Computed values

Compound & Case & Method & Remark & Mean cation Bader charge in cation plane 7 [e] & Mean cation Bader charge in cation plane 8 [e] \\
\hline
a shorted capacitor of wurtzite Al0.67Sc0.33N (0001) between Pt(111) electrodes & 8 cation planes thick, ordered alloy with zigzag chains of the rarer cation, fcc Pt strained to fit the film, abrupt single-domain model, with Sc in place of all the outermost cations at its top interface, polarized away from the top interface, planes counted from the interface that the polarization points away from & r2SCAN+rVV10 & not checked against measurements & 2.23 & 2.19 \\